{"compound": "Ca7MgCd2O10", "space_group": "Cm", "method": "r2SCAN", "density [g/cm³]": 4.34, "energy above competing phases [meV/atom]": 32, "cohesive energy [eV/atom]": 5.12}
{"compound": "MgScAlSe4", "space_group": "Pnma, no. 62", "method": "r2SCAN", "density [g/cm³]": 4.07, "cohesive energy [eV/atom]": 4.28}
{"compound": "CuGeSbTe", "space_group": "P3m1, no. 156", "method": "r2SCAN+rVV10", "density [g/cm³]": 5.98, "energy above competing phases [meV/atom]": 55, "cohesive energy [eV/atom]": 3.38, "states at Fermi level [per eV per atom]": 0.22}
{"compound": "Cs11La13N2Se6S17", "space_group": "Pm", "method": "r2SCAN", "density [g/cm³]": 4.53, "energy above competing phases [meV/atom]": 41, "cohesive energy [eV/atom]": 4.80}
{"compound": "LaV3O9", "space_group": "Pna2_1, no. 33", "method": "PBEsol", "density [g/cm³]": 5.18, "energy above competing phases [meV/atom]": 110}
{"compound": "HfTi3C4", "space_group": "Pm-3m, no. 221", "method": "r2SCAN+rVV10", "density [g/cm³]": 7.16, "energy above competing phases [meV/atom]": 54, "cohesive energy [eV/atom]": 7.52, "states at Fermi level [per eV per atom]": 0.11}
{"compound": "Ni17O16", "space_group": "R3m, no. 160", "method": "r2SCAN", "density [g/cm³]": 6.79, "energy above competing phases [meV/atom]": 177, "cohesive energy [eV/atom]": 4.73}
{"compound": "K2Li6ThTe6", "space_group": "R-3", "method": "r2SCAN+rVV10", "density [g/cm³]": 4.33, "energy above competing phases [meV/atom]": 21, "cohesive energy [eV/atom]": 3.47}